Q: What does SevenNet-l3i5 (machine-learned potential) give for Sn<sub>2</sub>Si<sub>2</sub>SO<sub>7</sub> [Cm]?
A: The shear modulus (Hill average) is 33.23 GPa, the Young's modulus (Hill average) is 83.20 GPa, the Poisson's ratio (Hill average) is 0.252, the longitudinal speed of sound in a polycrystal is 4.752 km/s, the transverse speed of sound in a polycrystal is 2.736 km/s and the elastic Debye temperature is 378.5 K.

Task: estimate the GGA-PBEsol result for a sheet of MgPbO2 (+1.5% biaxial strain in its plane) (remark: doubtful).
Answer: ionization potential 4.57 eV